a free-standing (100) film of 6 cation layers cut from monoclinic (P21/c) ZrO2, at -3% biaxial strain, bare by PBEsol on r2SCAN+rVV10 geometries (remark: not checked against measurements) → surface energy (mean of both faces, relative to the equally strained crystal) 1.69 J/m2, energy relative to the bulk monoclinic (P21/c) phase without strain 522.1 meV per cation, energy of the equally strained crystal that it was cut from relative to the bulk monoclinic (P21/c) phase without strain 62.9 meV per cation, magnitude of the difference between its faces' vacuum levels 0.00 eV
a free-standing (001) film of 6 cation layers cut from tetragonal (P42/nmc) Hf0.5Zr0.5O2, indexed on a 3.6 × 3.6 × 5.2 Å cell, Hf and Zr in alternate planes, 2×1 cell, bare by PBEsol on r2SCAN+rVV10 geometries (remark: not checked against measurements; it may have no barrier to the lower form; only metastable) → surface energy (mean of both faces) 1.39 J/m2, energy relative to the bulk monoclinic (P21/c) phase 478.4 meV per cation, magnitude of the difference between its faces' vacuum levels 0.00 eV
freestanding (-101)-oriented monoclinic HfO<sub>2</sub> (P21/c) thin film with a thickness of 8 cation layers, pristine surfaces, ε<sub>biaxial</sub> = -3% by r2SCAN+rVV10 (remark: not checked against measurements) → surface energy (mean of both faces, relative to the equally strained crystal) 1.79 J/m2, energy relative to the bulk monoclinic (P21/c) phase without strain 528.4 meV per cation, energy of the equally strained crystal that it was cut from relative to the bulk monoclinic (P21/c) phase without strain 71.7 meV per cation, magnitude of the difference between its faces' vacuum levels 0.00 eV